DFT results

* orthorhombic Pr4Ni3Ga in Pmm2: r2SCAN, with independent particles film's extinction coefficient k at 193 nm 1.78, film's refractive index n at 193 nm 1.03, thickness for an optical density of 3 at 193 nm 63 nm
* Sc4CS2 in Cmmm, (201) surface: r2SCAN work function 2.82 eV
* triclinic NiV2O6 in P-1: r2SCAN with the gap of HSE06, with independent particles film's extinction coefficient k at 248 nm 1.13, film's refractive index n at 248 nm 2.74
* HgGeN2 in Pna21: HSE06 calculated least direct gap 1.20 eV
* monoclinic LuYO2(O2) in Cm: HSE06, of the electrons alone, at long wavelengths birefringence 0.122, refractive index 1.909
* Li7In2 in P-3m1: r2SCAN phonon-limited resistivity at 300 K along the best direction in r2SCAN 19.90 μΩ cm
* orthorhombic Sc2SnO in Pnma: r2SCAN density 4.79 g/cm³, energy above competing phases 94 meV/atom, cohesive energy 5.48 eV/atom, states at Fermi level 0.30 per eV per atom
* infinite-layer SrFeO2(102) surface: r2SCAN surface energy 1.06 J/m2